Simulation summary

Crystal & Case & Functional & Remark & Relative TS energy (reference: neutral dangling bond alone + H₂ gas + hole at Ev of Si₀.₂₅Ge₀.₇₅) [eV] & Final-state energy relative to the isolated neutral dangling bond, gas-phase H₂ and a hole at the Si₀.₂₅Ge₀.₇₅ VBM [eV] \\
\hline
a Ge dangling bond (backed by two Ge and one Si) near the interface of SiO2 on relaxed Si0.25Ge0.75(001) & 0.5 Å into the Si0.25Ge0.75 from interface 2, total charge +1, reaction: Ge-H + H in a bond of the channel → bare Ge + H2 & HISS & one path at one site in one model; the same calculation in HSE06 missed its lab check & 1.04 & 0.26 \\